MgLa2NiIn (P4/mmm) (+4.5% shear strain between [110] and [001]) was studied in DFT-HSE06, where its N(E) within ~0.2 eV of E_F equals 0.620 states/eV per atom, its E_strained − E_unstrained equals 4.416 meV atom⁻¹ and its τ_shear equals 1.099 GPa.
cubic TiCo₄Cu (F4̄3m, #216) was studied in DFT-PBEsol, where its N(E) within ~0.2 eV of E_F equals 1.344 states/eV per atom, its degree of spin polarisation around E_F equals -62.29 %, its isotropic shear modulus μ (Hill approximation) equals 84.52 GPa, its Young's modulus (Voigt–Reuss–Hill average) equals 222.4 GPa, its second-order elastic constant C11 equals 293.0 GPa and its second-order elastic constant C12 equals 154.6 GPa.
trigonal Ga₂B₂N₃As (P3m1, #156) (external pressure of 2 GPa) was studied in r²SCAN+rVV10, where its N(E) within ~0.2 eV of E_F equals 0.221 states/eV per atom.
Pb7Bi2 (P-31m) was studied in DFT-HSE06, where its N(E) within ~0.2 eV of E_F equals 0.544 states/eV per atom.
rhombohedral Hf₅W₂ (R3̄m, #166) was studied in AM05 (remark: doubtful: the cells may differ in a second way, such as a distortion that only some of them made, so their differences needn't come from the stated change), where its N(E) within ~0.2 eV of E_F equals 1.460 states/eV per atom.
Ni2CuSn4 (R-3m) (+1% biaxial strain in the (0001) plane) was studied in DFT-PBEsol, where its N(E) within ~0.2 eV of E_F equals 0.359 states/eV per atom, its E_strained − E_unstrained equals 1.880 meV atom⁻¹ and its average in-plane stress (tensile positive) equals 1.719 GPa.
tetragonal Pd₂InSn (P4/mmm, #123) was studied in DFT-r2SCAN, where its N(E) within ~0.2 eV of E_F equals 0.358 states/eV per atom.
monoclinic ordered Hf₀.₅Zr₀.₅S₀.₅Te₀.₅Se (Pm, #6) ((100) plane strained biaxially by -2.25%, remaining dimensions unchanged) was studied in DFT (LDA), where its N(E) within ~0.2 eV of E_F equals 0.166 states/eV per atom.
Within N12, monoclinic PbSn₂ZnSe₄ (P2/m, #10) is found to have a N(E) within ~0.2 eV of E_F of 0.087 states/eV per atom.
Within HISS, monoclinic Nb₂NiSb (P2₁/m, #11) (in the Nb₂NiAs lattice) is found to have a N(E) within ~0.2 eV of E_F of 0.406 states/eV per atom.
orthorhombic DyRu₂BP (Cmcm, #63) (-1.5% biaxial strain parallel to (001)) was studied in DFT-PBEsol, where its N(E) within ~0.2 eV of E_F equals 1.671 states/eV per atom, its degree of spin polarisation around E_F equals -71.02 %, its maximum site-projected spin moment equals 4.765 μ_B, its E_strained − E_unstrained equals 6.949 meV atom⁻¹ and its average in-plane stress (tensile positive) equals -5.155 GPa.
Within DFT-PBEsol, orthorhombic Mo₂Ag₃Co₃ (Amm2, #38) is found to have a N(E) within ~0.2 eV of E_F of 1.092 states/eV per atom, a degree of spin polarisation around E_F of -0.19 % and a maximum site-projected spin moment of 0.407 μ_B.
Sb5Se2 (I4/mmm) was studied in r²SCAN+D3(BJ) (remark: doubtful), where its N(E) within ~0.2 eV of E_F equals 0.470 states/eV per atom.
Within r²SCAN+rVV10, a two-dimensional structure of ordered NbS₁.₅Te₀.₅ is found to have a N(E) within ~0.2 eV of E_F of 0.761 states/eV per atom.
Within DFT-PBEsol, tetragonal NaFeP (P4/nmm, #129) (external pressure of 1.5 GPa) is found to have a N(E) within ~0.2 eV of E_F of 0.406 states/eV per atom.
tetragonal RhCo₃Ag₃Pt (P4̄m2, #115) was studied in BEEF-vdW, where its N(E) within ~0.2 eV of E_F equals 1.165 states/eV per atom, its degree of spin polarisation around E_F equals -70.11 % and its maximum site-projected spin moment equals 1.928 μ_B.
tetragonal TiMnIrNi (P4₂/mmc, #131) (in the TiMnIrRu lattice) was studied in r²SCAN+rVV10, where its N(E) within ~0.2 eV of E_F equals 0.688 states/eV per atom, its degree of spin polarisation around E_F equals -38.71 % and its maximum site-projected spin moment equals 3.922 μ_B.
Within HISS, Nb5WCo4 (P4/mmm) (+1.5% uniaxial strain along [001]) is found to have a N(E) within ~0.2 eV of E_F of 0.593 states/eV per atom.
AgCu7 (P-6m2) (at 12 GPa) was studied in vdW-DF, where its N(E) within ~0.2 eV of E_F equals 0.287 states/eV per atom.
Within DFT (LDA), rhombohedral MgIrZn₂O₆ (R3, #146) (external pressure of 5 GPa) is found to have a N(E) within ~0.2 eV of E_F of 0.606 states/eV per atom.
MnPtRh2 (P4/mmm) (at 2.5 GPa) was studied in DFT-r2SCAN, where its N(E) within ~0.2 eV of E_F equals 1.151 states/eV per atom, its mean Fermi velocity ⟨v_F⟩ equals 3.531 10⁵ m/s, its degree of spin polarisation around E_F equals 31.01 % and its maximum site-projected spin moment equals 3.960 μ_B.
Within HSE03, trigonal MoPbO₂ (P3m1, #156) is found to have a N(E) within ~0.2 eV of E_F of 0.419 states/eV per atom and a mean Fermi velocity ⟨v_F⟩ of 5.869 10⁵ m/s.
TiNb2Sn (P42/mmc) was studied in DFT (LDA), where its N(E) within ~0.2 eV of E_F equals 1.591 states/eV per atom.
rhombohedral Ru₂RhNi₂Ga₅ (R3̄m, #166) was studied in OFR2, where its N(E) within ~0.2 eV of E_F equals 0.412 states/eV per atom.
Within revTPSS, tetragonal CoSi₂ (I4/mcm, #140) is found to have a N(E) within ~0.2 eV of E_F of 0.344 states/eV per atom.
V6GaRh (Pm-3) was studied in SCAN, where its N(E) within ~0.2 eV of E_F equals 0.963 states/eV per atom.
tetragonal CaIr₂Pb₇ (I4/mmm, #139) (in the CaIr₂In₇ lattice) was studied in DFT-r2SCAN, where its N(E) within ~0.2 eV of E_F equals 0.400 states/eV per atom.
cubic AsS (F4̄3m, #216) was studied in PBEsol+D3, where its N(E) within ~0.2 eV of E_F equals 0.616 states/eV per atom and its mean Fermi velocity ⟨v_F⟩ equals 7.055 10⁵ m/s.
Within DFT-PBEsol, rhombohedral La₂ScTe (R3̄m, #166) is found to have a N(E) within ~0.2 eV of E_F of 1.298 states/eV per atom, a mean Fermi velocity ⟨v_F⟩ of 2.138 10⁵ m/s, an isotropic shear modulus μ (Hill approximation) of 17.50 GPa, a Young's modulus (Voigt–Reuss–Hill average) of 45.84 GPa, a second-order elastic constant C11 of 66.70 GPa and a second-order elastic constant C12 of 18.46 GPa.
hexagonal Sr₂PtCu (P6₃/mmc, #194) was studied in r²SCAN+SOC, where its N(E) within ~0.2 eV of E_F equals 0.669 states/eV per atom.
Within DFT (LDA), double perovskite Sr₂NiReO₆ is found to have a N(E) within ~0.2 eV of E_F of 0.682 states/eV per atom, a degree of spin polarisation around E_F of 0.24 % and a maximum site-projected spin moment of 1.345 μ_B.
Rh4NiCu (P3m1) (-1.6% uniaxial strain along [0001]) was studied in DFT-PBEsol, where its N(E) within ~0.2 eV of E_F equals 1.502 states/eV per atom, its degree of spin polarisation around E_F equals -4.29 %, its maximum site-projected spin moment equals 0.698 μ_B, its E_strained − E_unstrained equals 3.186 meV atom⁻¹ and its uniaxial stress (tension positive) equals -4.978 GPa.